First-principles data

Zr6AuTe2 (space group P-62m)
functional: DFT-r2SCAN
states at the Fermi level per eV per atom of its element (Zr 4d): 0.61
states at the Fermi level per eV per atom of its element (Au 5d): 0.18
states at the Fermi level per eV per atom of its element (Te 5s): 0.011
states at the Fermi level per eV per atom of its element (Te 5p): 0.050

Y$_4$RuPt$_3$ (space group P4/mmm)
functional: DFT-r2SCAN
states at the Fermi level per eV per atom of its element (Y 4d): 0.39
states at the Fermi level per eV per atom of its element (Ru 4d): 0.25
states at the Fermi level per eV per atom of its element (Pt 5d): 0.18

LaRh$_2$SbAs (space group P4/nmm)
functional: DFT-r2SCAN
states at the Fermi level per eV per atom of its element (As 4p): 0.20

La$_2$Ag$_2$Zn$_{15}$ (space group R$\bar{3}$m)
functional: DFT-r2SCAN
states at the Fermi level per eV per atom of its element (La 5d): 1.08
states at the Fermi level per eV per atom of its element (La 4f): 0.11
states at the Fermi level per eV per atom of its element (Ag 4d): 0.038
states at the Fermi level per eV per atom of its element (Zn 3d): 0.008

BaPd3Sn2 (space group P6/mmm)
functional: DFT-r2SCAN
states at the Fermi level per eV per atom of its element (Ba 5d): 1.23
states at the Fermi level per eV per atom of its element (Pd 4d): 0.23
states at the Fermi level per eV per atom of its element (Sn 5s): 0.094
states at the Fermi level per eV per atom of its element (Sn 5p): 0.51

Y$_2$Pd$_3$Al$_5$ (space group Ibam)
functional: DFT-r2SCAN
states at the Fermi level per eV per atom of its element (Y 4d): 0.65
states at the Fermi level per eV per atom of its element (Pd 4d): 0.21
states at the Fermi level per eV per atom of its element (Al 3p): 0.32

Mg7Ni2In2 (space group Immm)
functional: DFT-r2SCAN
states at the Fermi level per eV per atom of its element (Ni 3d): 0.33
states at the Fermi level per eV per atom of its element (In 5s): 0.047
states at the Fermi level per eV per atom of its element (In 5p): 0.43

Ba$_2$InBi$_2$ (space group P4/mbm)
functional: r2SCAN+rVV10
states at the Fermi level per eV per atom of its element (Ba 5d): 0.41
states at the Fermi level per eV per atom of its element (In 5s): 0.079
states at the Fermi level per eV per atom of its element (In 5p): 0.50
states at the Fermi level per eV per atom of its element (Bi 6s): 0.036
states at the Fermi level per eV per atom of its element (Bi 6p): 0.23

La$_5$Y$_3$As$_8$ (space group R$\bar{3}$m)
functional: r2SCAN+rVV10
states at the Fermi level per eV per atom of its element (La 5d): 0.041
states at the Fermi level per eV per atom of its element (La 4f): 0.014
states at the Fermi level per eV per atom of its element (Y 4d): 0.034
states at the Fermi level per eV per atom of its element (As 4s): 0.00
states at the Fermi level per eV per atom of its element (As 4p): 0.051

MgZr$_2$Zn$_2$ (space group Cmmm)
functional: DFT-r2SCAN
states at the Fermi level per eV per atom of its element (Zr 4d): 1.36
states at the Fermi level per eV per atom of its element (Zn 3d): 0.027

Sr$_3$Rh$_6$As$_5$ (space group Pmmn)
functional: DFT-r2SCAN
states at the Fermi level per eV per atom of its element (Sr 4d): 0.24
states at the Fermi level per eV per atom of its element (Rh 4d): 0.54
states at the Fermi level per eV per atom of its element (As 4s): 0.018
states at the Fermi level per eV per atom of its element (As 4p): 0.27

BaAgSn (space group P6$_3$/mmc)
functional: DFT-r2SCAN
states at the Fermi level per eV per atom of its element (Ba 5d): 0.70
states at the Fermi level per eV per atom of its element (Ag 4d): 0.13
states at the Fermi level per eV per atom of its element (Sn 5s): 0.023
states at the Fermi level per eV per atom of its element (Sn 5p): 1.98